First-principles data

Q: What does r²SCAN give for an O vacancy in amorphous InGaZnO4 (cooled at 270 K/ps) (168-atom sample no. 2) (remark: a learned potential made the glass; not checked against measurements)?
A: The mean O-site energy relative to the most stable form identified, over all O sites, +2 charge state, local relaxations only is 1.71 eV and the SD of the energy distribution over all O sites, charge +2, each site only locally relaxed is 0.78 eV.